a wurtzite Al0.67Sc0.33N(0001) thin-film capacitor with its top and bottom Mo(110) electrodes shorted together (8 cation planes thick, ordered alloy with zigzag chains of the rarer cation, bcc Mo strained to fit the film, abrupt single-domain model, with Hf in place of all the outermost cations at its top interface, polarized toward the top interface) was studied in r²SCAN+rVV10 (remark: not checked against measurements), where its normal component of the electric field within the film (negative if directed against the polarisation) equals 0.9 MV/cm.
Within TASK on r²SCAN+rVV10 geometries, a shorted capacitor of wurtzite Al0.86B0.14N (0001) between N-ended WN(0001) electrodes (8 cation planes thick, ordered alloy with zigzag chains of the rarer cation, NiAs-type WN strained to fit the film, abrupt single-domain model) (remark: not checked against measurements; the electrode is strained by up to 5.5%; an electrode reconstructed) is found to have a normal component of the electric field within the film (negative if directed against the polarisation) of 3.6 MV/cm.
Within TASK on r²SCAN+rVV10 geometries, a shorted capacitor of tetragonal (P4mm) PbTiO3 (001) on SrO-ended SrRuO3(001) and under Pt(001) (film of 17 cation planes, TiO2-terminated on both sides, cubic SrRuO3 perovskite and fcc platinum adopting the film's in-plane lattice, abrupt single-domain model, polarized away from the top interface by spontaneous reversal from the opposite polarity) (remark: not checked against measurements; carriers spilled into the film in r2SCAN+rVV10, so barriers and fields reflect a pinned band edge, not the interface) is found to have a normal component of the electric field within the film (negative if directed against the polarisation) of -3.9 MV/cm.
Within r²SCAN+rVV10, an MFM capacitor at V = 0 (film: Pca21 Hf0.5Zr0.5O2 (111), both electrodes: Ru (0001)) (film 6 cation planes thick, ordered alloying, hcp Ru at the film's in-plane lattice constant, sharp monodomain, cubic fluorite reference for P, W monolayer substituting the top electrode's film-side first plane, polarization pointing from the top interface toward the bottom) (remark: not checked against measurements) is found to have a normal component of the electric field within the film (negative if directed against the polarisation) of 3.3 MV/cm.
Within r²SCAN+rVV10, a shorted capacitor of polar (Pca21) Hf0.5Zr0.5O2 (001) between Ta-ended TaN(111) electrodes (10 cation planes thick, ordered alloy, rock-salt TaN strained to fit the film, abrupt single-domain model, polarization counted from cubic fluorite) (remark: not checked against measurements; an electrode reconstructed) is found to have a normal component of the electric field within the film (negative if directed against the polarisation) of 3.5 MV/cm.
a polar Pca2_1 Hf0.5Zr0.5O2(001) slab between two RuAl(110) electrodes held at the same potential (8 cation planes thick, ordered alloy, CsCl-type RuAl strained to fit the film, abrupt single-domain model, polarization counted from cubic fluorite, with 1/2 O removed and 1/2 F added for each outermost cation at its top interface, polarized toward the top interface) was studied in TASK on r²SCAN+rVV10 geometries (remark: not checked against measurements), where its normal component of the electric field within the film (negative if directed against the polarisation) equals 3.3 MV/cm.
a shorted capacitor of polar (Pca21) Hf0.5Zr0.5O2 (001) between Ag(111) electrodes (8 cation planes thick, ordered alloy, fcc Ag strained to fit the film, abrupt single-domain model, polarization counted from cubic fluorite) was studied in PBEsol on r²SCAN+rVV10 geometries (remark: not checked against measurements), where its normal component of the electric field within the film (negative if directed against the polarisation) equals 2.9 MV/cm.
Within TASK on r²SCAN+rVV10 geometries, a shorted PbTiO3 FeCAP (P4mm phase, (001) orientation) with RuO2-terminated SrRuO3(001) on both sides (17 cation planes, terminated by PbO, cubic perovskite SrRuO3 electrode lattice-matched to the film by strain, abrupt single-domain supercell, the film's outermost cations at the top interface exchanged entirely for Ca, polarized toward that Ca-substituted interface) (remark: not checked against measurements; sensitive to spin; a band edge is near the Fermi level in r2SCAN+rVV10, so carriers may spill into the film) is found to have a normal component of the electric field within the film (negative if directed against the polarisation) of -4.6 MV/cm.